First-principles data

## otherwise clean pseudomorphic Si0.5Ge0.5(001)-2×1 on Si (−2.0% in-plane strain), reaction SnH3* → SnH2* + H* (decomposition of an adsorbed fragment; the group's H moves to a surface Si atom that is three or more bonds from its site, and its Sn atom bonds to a surface Si atom that is two bonds from its site) at the two atoms of one dimer (Si-SnH3 and Si-H), lateral cell area of 2.36 nm²
r²SCAN+rVV10 results
remark: one random arrangement of the alloy
transition-state interatomic distance of the H–Si bond made in the reaction: 1.53 angstrom
transition-state interatomic distance of the Sn–Si bond made in the reaction: 4.18 angstrom
R(Sn-H) in the transition-state geometry, bond broken: 2.45 angstrom
lower bound on the imaginary frequency of the transition state: 46 cm^-1